DFT results

Calculations on the Y-Pt-Ag compound YPt4Ag (No. 216) with r2SCAN meta-GGA yield an electronic density of states near the Fermi level (within about 0.2 eV) of 0.716 states/eV per atom, a free-carrier plasma energy averaged over all directions of 5.056 eV and an orientation-averaged ρλ product of 10.42 10⁻¹⁶ Ω m².